First-principles data

compound	space group	theory	remark	max. atomic spin moment m_s [μB]
orthorhombic Ba2O6RuTi	Amm2, no. 38	WC	doubtful	0.400
cubic GaO6OsSr2	Fm-3m, no. 225	DFT (LDA)	not the ground state	0.986